Calculations on a dilute Sn solute in beta-Nb2C (space group P-31m) with r²SCAN yield a dissolution energy of tin of 3.03 eV, a Sn solution enthalpy at saturation of 3.29 eV and a Sn-induced volume change per dopant atom of 2.7 Å³.